monoclinic Cl$_6$PuTl$_2$ [C2/m, no. 12] by r2SCAN+U → volume magnetization μ$_{0M}$ 0.17 T
Na2ZnP2O7 [P42/mnm] by r2SCAN shifted to the HSE06 gap → direct absorption onset at α = 1 μm⁻¹ 6.83 eV, calculated absorption onset energy minus bandgap 0.72 eV, direct absorption onset at α = 10 μm⁻¹ 7.90 eV, direct absorption coefficient at 589 nm 0.00 per μm, ideal solar cell efficiency for a 0.5 μm thick absorber with direct absorption only 0.0 %
monoclinic AgO$_2$Pt [C2/m, no. 12] by DFT-r2SCAN → formation energy per atom -0.43 eV/atom
Rb3NaCu2P2 [Pm] by r2SCAN+rVV10 → energy separation between the two highest valence bands 0.13 eV
tetragonal BaK$_2$O$_7$Sb$_2$ [I4/mmm, no. 139] by r2SCAN shifted to the HSE06 gap → refractive index in the long-wavelength limit 1.95, electronic dielectric constant 3.80, refractive index at 589 nm 2.18, long-wavelength refractive-index anisotropy 0.034, birefringence at a wavelength of 589 nm 0.085, direct absorption onset at α = 1 μm⁻¹ 2.09 eV
Ru2CrAl [P4/mmm] by DFT-r2SCAN → reflectance at 450 nm 56 %, reflectance at 550 nm 56 %, reflectance at 633 nm 62 %, reflectance at 650 nm 63 %
monoclinic Na$_3$ScTe$_6$Tm$_2$ [C2/m, no. 12] by r2SCAN+rVV10 → formation energy per atom -1.50 eV/atom
cubic Fe$_7$MnO$_{24}$Sr$_8$ [Pm$\bar{3}$m, no. 221] by r2SCAN+U (remark: metallic, and in good metals electrons carry most of the heat) → ratio of bulk modulus to shear modulus 1.59, v$_l$ 7.34 km/s, shear-wave speed c$_s$ 4.30 km/s, mean sound velocity v$_m$ 4.76 km/s, Debye characteristic temperature 631 K, minimum lattice thermal conductivity κ$_{min}$ 1.8 W m-1 K-1
Ba2SrAu3 [P-3m1] by DFT-r2SCAN → unscreened plasma frequency 3.94 eV, rms Fermi velocity ⟨v_F²⟩^(1/2) 4.99 ×10⁵ m/s, ρλ 16.7 ×10⁻¹⁶ Ω m², minimum unscreened plasma frequency 3.81 eV, Drude plasma energy (maximum over directions) 4.01 eV, ρλ along the most favorable axis 16.0 ×10⁻¹⁶ Ω m²
Sr2IrPd3Sn4 [P-4m2] by DFT-r2SCAN → worst-axis ρ$_{0λ}$ 52.0 ×10⁻¹⁶ Ω m²
monoclinic Cu$_2$F$_8$Mg [P2$_1$/c, no. 14] by DFT-r2SCAN → single-crystal elastic constant C44 20.3 GPa, single-crystal elastic constant C55 43.6 GPa, single-crystal elastic constant C66 9.4 GPa, single-crystal elastic constant C15 2.4 GPa, single-crystal elastic constant C25 3.1 GPa, single-crystal elastic constant C35 13.7 GPa
rhombohedral O$_6$SeSr$_3$ [R$\bar{3}$, no. 148] by DFT-r2SCAN → conduction-band effective mass 0.64 m_0
trigonal Hf$_2$S$_3$Se [P$\bar{3}$m1, no. 164] by r2SCAN+rVV10 → E$_{hull}$ 3 meV per atom, cohesive energy (E$_{coh}$) 5.96 eV/atom, theoretical density 6.36 g/cm3, formation enthalpy with spin-orbit coupling -1.736 eV/atom
tetragonal Ba$_2$HfN$_4$Nb [P4mm, no. 99] by DFT-r2SCAN → V/N 17.5 Å^3/atom
orthorhombic CuSb$_2$ [Pnnm, no. 58] by DFT-r2SCAN → shear modulus μ 24.2 GPa, modulus of elasticity 65.5 GPa, Poisson's coefficient ν 0.35, theoretical density 7.36 g/cm3, bulk modulus of elasticity 74.3 GPa, A^U 0.74
La3Ru [Cmcm] by DFT-r2SCAN → unscreened Drude plasma energy 2.69 eV, minimum Drude plasma frequency over polarization directions 2.33 eV, lowest plasmon energy 10.21 eV, localized surface plasmon resonance quality factor −ε$_1$/ε$_2$ at 633 nm 0.06, α$_s$ (opaque sample) 39 %, daylight transmittance of a 10 nm film 21 %